First-principles data

Formula; Space group; System; Functional; Remark; Result
MoW₂S₆; -; nanosheet, +2.4% uniaxial strain along a shortest lattice vector; PBEsol; -; "ΔE vs. the undeformed cell 6.565 meV/atom; uniaxial stress as force per unit width (positive for tension) 3.102 N/m"
Sn3SiGe5C9; P31m; -; LDA; -; calculated minimum vertical band gap 1.940 eV
monoclinic Zn₄CdMgO₆; P2/m; +1.6% biaxial strain in the (001) plane; r2SCAN; doubtful; directional harmonic mean hole mass ⟨1/mh*⟩⁻¹ 0.752 m_0
cubic Zr₂YNaO₆; Fm-3m; -; PBE; -; ΔHf -2.89 eV per atom
monoclinic Zn₃Ni₃Ge₂; Pm; +1% biaxial strain in the (001) plane; PET-OMat-S (machine-learned potential); -; cell volume per atom 13.1 Å^3/atom
cubic PbNiC; F-43m; -; r2SCAN; -; "density of states within about 0.2 eV of the Fermi energy 0.522 states/eV per atom; mean Fermi speed 5.585 10⁵ m/s"
Pb2SnTiO6; P4mm; -; PBE; -; calculated minimum vertical band gap 2.113 eV
MoS2; -; sheet, +2% biaxial strain in its plane; r2SCAN; -; workfunction 6.05 eV
monoclinic B₂NAs; C2/m; -; rVV10; -; ΔHf -0.06 eV per atom
Y2Si2O7; P21/m; +2% uniaxial strain along [100]; revPBE; -; average electron effective mass 0.49 m_0
SnMoS2Se2; P3m1; +1.5% biaxial strain in the (0001) plane; LDA; -; calculated energy gap 0.00 eV
monoclinic AuSc₂NaO₄; C2/m; -; PBE; -; cell volume per atom 14.3 Å^3/atom
tetragonal Bi₂O₂Se; I4/mmm; -; GW (G₀W₀@PBE); -; calculated energy gap 0.93 eV
orthorhombic WHfO₅; Pmc2₁; -; PET-OMAD-S (machine-learned potential); -; lowest optical phonon frequency at Γ (imaginary shown as negative) 64.02 cm⁻¹
rhombohedral BiNaO₂; R-3m; -; PBE; -; average electron effective mass 0.34 m_0
trigonal Ge₂Ga₂Te₅; P-3m1; +2.4% biaxial strain in the (0001) plane, other dimensions held; rev-vdW-DF2; -; average in-plane stress (tensile positive) 2.176 GPa